{"formula": "monoclinic NbVW2S7Se", "sg": "Pm", "xc": "optB88-vdW", "remark": "doubtful", "electronic DOS in a window of about ±0.4 eV centered on the Fermi energy [states/eV per atom]": 0.473}